Simulation summary

* tetragonal Ag$_{4}$SrSb$_{4}$ in No. 87: GAM (remark: doubtful: it includes the strain energy of another functional's geometry) enthalpy of formation 0.16 eV atom⁻¹
* Y2BiS in Fd-3m: DFT-PBEsol enthalpy of formation -1.51 eV atom⁻¹
* rhombohedral ScGeSbS$_{4}$ in No. 160: vdW-DF-C09 enthalpy of formation -1.01 eV atom⁻¹
* tetragonal Mg$_{3}$BN$_{3}$ in No. 123: PET-OMat-S (machine-learned potential) enthalpy of formation -0.87 eV atom⁻¹
* hexagonal Al$_{2}$AuAgO$_{4}$ in No. 187: MACE-MPA-0 (machine-learned potential) enthalpy of formation -2.05 eV atom⁻¹
* orthorhombic Ni$_{3}$Co$_{3}$NbTa in No. 38: rMS-RPBEl (remark: doubtful: it includes the strain energy of another functional's geometry) enthalpy of formation -0.27 eV atom⁻¹
* orthorhombic Ga$_{4}$BaO$_{7}$ in No. 31: DFT (LDA) (remark: doubtful: it includes the strain energy of another functional's geometry) enthalpy of formation -2.23 eV atom⁻¹
* trigonal ordered Ga$_{0.5}$Al$_{0.5}$N in No. 164: RPA@r2SCAN enthalpy of formation -0.92 eV atom⁻¹
* monoclinic Ge$_{6}$SSe$_{2}$Te$_{3}$ in No. 12: PET-MAD-S 1.6 (machine-learned potential) enthalpy of formation -0.06 eV atom⁻¹
* monoclinic Cu$_{3}$ZnMg$_{2}$Sr$_{2}$Si$_{4}$ in No. 8: vdW-DF3-opt1 enthalpy of formation -0.31 eV atom⁻¹
* monoclinic Lu$_{3}$Ca$_{3}$As$_{2}$PS$_{3}$ in No. 8: DFT-r2SCAN enthalpy of formation -2.02 eV atom⁻¹
* orthorhombic ordered Cd$_{0.5}$Zn$_{0.5}$CuO$_{2}$ in No. 44: rev-vdW-DF2 enthalpy of formation -0.78 eV atom⁻¹
* monoclinic Ag$_{2}$CuN in No. 12: MACE-MPA-0 (machine-learned potential) enthalpy of formation 0.67 eV atom⁻¹
* Pt5NiCu4 in P4/mmm: DFT-r2SCAN (remark: doubtful: it includes the strain energy of another functional's geometry) enthalpy of formation -0.15 eV atom⁻¹
* tetragonal FeRuCaP$_{2}$ in No. 119: DFT-PBEsol enthalpy of formation -0.93 eV atom⁻¹
* trigonal ordered NbReS$_{2.5}$Te$_{1.5}$ in No. 156: MACE-MPA-0 (machine-learned potential) (remark: doubtful: it includes the strain energy of another functional's geometry) enthalpy of formation -0.46 eV atom⁻¹
* orthorhombic NiPdRh$_{4}$ in No. 38: DFT-PBEsol enthalpy of formation 0.09 eV atom⁻¹
* monoclinic ordered In$_{2}$S$_{2}$Te$_{0.5}$Se$_{0.5}$ in No. 8: SCAN+rVV10 (remark: doubtful: it includes the strain energy of another functional's geometry) enthalpy of formation -0.60 eV atom⁻¹
* TiRh4Al5 in P4/mmm: DFT-PBEsol enthalpy of formation -0.95 eV atom⁻¹
* hexagonal TaCsBr$_{3}$ in No. 194: PET-MAD-S 1.6 (machine-learned potential) enthalpy of formation -1.19 eV atom⁻¹
* orthorhombic SnCaS$_{3}$ in No. 63: r2SCAN+SOC enthalpy of formation -1.23 eV atom⁻¹
* monoclinic SnMoHf$_{2}$Te$_{6}$S$_{2}$ in No. 10: rev-vdW-DF2 enthalpy of formation -0.57 eV atom⁻¹
* monoclinic NbTaCN in No. 5: DFT-r2SCAN enthalpy of formation -0.96 eV atom⁻¹
* triclinic Al$_{4}$MoNb$_{3}$ in No. 2: SevenNet-0 (machine-learned potential) enthalpy of formation -0.30 eV atom⁻¹